Computed values

HSE06+D3 gives GaSiSbTe in No. 160 an average volume per atom of 27.5 Å3/atom.

r2SCAN predicts that BaCaMgCd6P6 in P312 has an average volume per atom of 23.1 Å3/atom.

r2SCAN gives LuB3O6 in R3c (remark: without LO-TO splitting) a highest phonon wavenumber at q = 0 (without LO–TO splitting) of 1454 cm-1.

r2SCAN+U predicts that Sm2CuFeO6 in P21/c (remark: 4f moments left out) has a maximum local magnetic moment of 3.78 Bohr magnetons, a μ_0M_s of 0.31 T and an energy gain of the FM state over the most stable alternative spin configuration of -135 meV per magnetic atom.

r2SCAN predicts that Ca3Hg3Sb4 in Cmc21 (remark: without scattering by electrons; metallic, and in good metals electrons carry most of the heat; the lattice part leaves out scattering by electrons, so may be too high) has a κ$_{L}$ along a at 300 K (BTE, r2SCAN) of 0.29 W/(m K), a b-axis lattice thermal conductivity at 300 K from the Boltzmann transport equation with r2SCAN of 0.25 W/(m K), a r2SCAN BTE lattice thermal conductivity along c at 300 K of 0.39 W/(m K), a direction-averaged phonon thermal conductivity of the isotopically pure crystal at 300 K from the Boltzmann transport equation with r2SCAN of 0.31 W/(m K) and a highest principal lattice thermal conductivity (LTC) at 300 K from an r2SCAN phonon BTE calculation of 0.39 W/(m K).

r2SCAN+rVV10 predicts that Ta$_{2}$W$_{3}$GeSi$_{9}$ in No. 107 has an average volume per atom of 13.9 Å3/atom.

r2SCAN+rVV10 predicts that Na$_{2}$MgSiS$_{4}$ (1 0 $\bar{1}$) in No. 7 has a surface formation energy of 0.51 J/m2.

r2SCAN gives YMg$_{3}$Hf$_{12}$C$_{4}$N$_{12}$ in No. 229 an energy width ΔE of the transparent range above the lowest plasmon resonance of 0.00 eV, a width of the photon-energy range with indefinite permittivity of 0.00 eV, a C* of 29, a CIELAB lightness of 42, a CIELAB a* of 26 and a colour coordinate b* of -13.